According to r2SCAN+rVV10, AgCsTeBr in No. 129 has a V/N of 36 A^3/atom.
According to r2SCAN+rVV10, CsNaO in Pmn21 has a calculated minimum direct energy gap of 2.22 eV.
At the r2SCAN level, Li₅K₂Sb₂ in No. 164 shows a room-temperature resistivity of 44 μΩ-cm.
At the r2SCAN level, Re₂Ti in No. 139 shows a heat of formation of -0.4 eV/atom.
At the r2SCAN+rVV10 level, BeRaCl₄ in No. 88 shows a V/N of 26 A^3/atom.
According to r2SCAN, Sn₂Mg₄LiB₆ in No. 164 has an ω_log (r2SCAN) of 29.6 meV, a λL (clean limit, r2SCAN) of 41 nm, a clean-limit coherence length (r2SCAN) of 104 nm, a Fermi-surface variation of the superconducting energy gap Δ calculated with r2SCAN of 352 % and a r2SCAN product λ⟨ω²⟩ of EPC constant and mean square phonon frequency of 1794 meV².
At the r2SCAN+rVV10 level, In₂MgTe₃ in No. 139 shows a net spin moment of 0.0 μB/atom.
According to r2SCAN, Al₂C in No. 225 has a net spin moment of 0.0 μB/atom.
According to time-dependent r2SCAN, AlMg₂LiO₄ in No. 65 has a main peak position of the TDDFT energy-loss function of 24.3 eV.
According to r2SCAN, Ni₃S₈ in No. 148 has a net spin moment of 0.1 μB/atom.
According to HSE06, cubic perovskite cesium calcium tribromide in No. 221 has a calculated minimum direct energy gap of 5.90 eV.
According to r2SCAN+U, Cr₂Li₇O₆F₃ in No. 2 has a V/N of 8 A^3/atom.